* polar orthorhombic (Pca21) ZrO2 with La on 6.25% of the cation sites and Ta on 6.25% of the cation sites, (001) film at +2% biaxial strain, one quasi-random Zr28La2Ta2O64 cell, uniform polarization reversal through the tetragonal structure: r2SCAN (remark: not checked against measurements; the tetragonal structure is distorted) energy of the switched state relative to the initial state, with the dopant sites unchanged -7.7 meV per formula unit, ½ΔP on switching, c-axis component 37.0 μC/cm2
* Hf0.5Zr0.5O2:Er (Pca2₁, 6.25% cation-site substitution, 1.56% of O sites vacant for charge balance), biaxially strained (+2%) (001) film, single Hf15Zr15Er2O63 SQS, coherent polarization reversal through the tetragonal structure: r2SCAN+rVV10 (remark: not checked against measurements; the tetragonal structure is no minimum here, so the path may pass by others) energy of the switched state relative to the initial state, with the dopant sites unchanged 13.1 meV per formula unit, ½ΔP on switching, c-axis component 42.1 μC/cm2